LDA (VWN) predicts that CaIrGaZn (space group R3m, rhombohedral) has a mean density of states in a window of roughly ±0.2 eV centred on EF of 0.551 states/eV per atom and a ⟨vF⟩ of 4.669 10⁵ m/s.

HSE06 predicts that Ca2RhCuGa (space group Imm2) (at 2 GPa) has a mean density of states in a window of roughly ±0.2 eV centred on EF of 0.369 states/eV per atom.

WC gives NiAu3 (space group I4/mmm) a mean density of states in a window of roughly ±0.2 eV centred on EF of 0.599 states/eV per atom and a ⟨vF⟩ of 5.303 10⁵ m/s.

LAK gives IrAl2 (space group P-62m, hexagonal) a mean density of states in a window of roughly ±0.2 eV centred on EF of 0.215 states/eV per atom.

OFR2 predicts that Ti6BP2 (space group P-62m, hexagonal) has a mean density of states in a window of roughly ±0.2 eV centred on EF of 0.346 states/eV per atom.

optPBE-vdW gives VCu3 (space group Fm-3m) a mean density of states in a window of roughly ±0.2 eV centred on EF of 0.597 states/eV per atom and a ⟨vF⟩ of 2.630 10⁵ m/s.

rev-vdW-DF2 predicts that MoW3 (space group Immm, orthorhombic) (in the unit cell of TaW3) has a mean density of states in a window of roughly ±0.2 eV centred on EF of 0.498 states/eV per atom and a ⟨vF⟩ of 7.029 10⁵ m/s.

r2SCAN gives Ti2HfNbRu4 (space group P4/mmm, tetragonal) a mean density of states in a window of roughly ±0.2 eV centred on EF of 0.451 states/eV per atom.

PBEsol gives Fe2Ni2Ga (space group R-3m, rhombohedral) a mean density of states in a window of roughly ±0.2 eV centred on EF of 0.999 states/eV per atom, a DOS spin polarization near EF of -54.17 %, an arithmetic mean of the Voigt and Reuss shear moduli of 48.33 GPa, a Young's modulus (Voigt–Reuss–Hill average) of 133.8 GPa, a C11 of 345.1 GPa and a C12 of 152.4 GPa.

HSE06 gives V2W2CN3 (space group Pmm2, orthorhombic) a mean density of states in a window of roughly ±0.2 eV centred on EF of 0.222 states/eV per atom.

rVV10 predicts that TiSnTe4 (space group P3m1) (-0.75% biaxial strain in the (0001) plane) has a mean density of states in a window of roughly ±0.2 eV centred on EF of 0.670 states/eV per atom, a total energy per atom referenced to zero strain of 0.534 meV per atom and a mean in-plane normal stress in the tension-positive convention of -0.459 GPa.

LDA gives Ti3MoIr2 (space group Cmmm, orthorhombic) a mean density of states in a window of roughly ±0.2 eV centred on EF of 0.439 states/eV per atom.

PBEsol gives Ni3In2Se2 shandite (at 8 GPa) a mean density of states in a window of roughly ±0.2 eV centred on EF of 0.482 states/eV per atom.

LDA gives BaPdZn2 (space group R-3m, rhombohedral) a mean density of states in a window of roughly ±0.2 eV centred on EF of 0.601 states/eV per atom and a ⟨vF⟩ of 4.963 10⁵ m/s.

HSE06 gives LaPt4Al3 (space group R-3m, rhombohedral) a mean density of states in a window of roughly ±0.2 eV centred on EF of 0.238 states/eV per atom.

PBEsol predicts that MnZn2CoSe4 (space group P-42m) (remark: doubtful) has a mean density of states in a window of roughly ±0.2 eV centred on EF of 0.567 states/eV per atom, a DOS spin polarization near EF of 100 % and a maximum local spin moment of 3.342 μB.